| Compound | Space group | System | Method | Result |
|---|---|---|---|---|
| TaInZn2N4 | Pmn21, orthorhombic | conduction-band electrons | HSE06+SOC | Seebeck coefficient at 300 K (doping 1e+18 per cm³) -415 μV/K; Seebeck coefficient at 300 K (doping 1e+19 per cm³) -223 μV/K; Seebeck coefficient at 300 K (doping 1e+20 per cm³) -73 μV/K |
| Sr4O(SeO3)Se2 | Pm | - | r2SCAN | powder d 4.52 pm/V; largest d with pump and harmonic polarised alike 7.97 pm/V; Miller ratio 0.140 pm/V |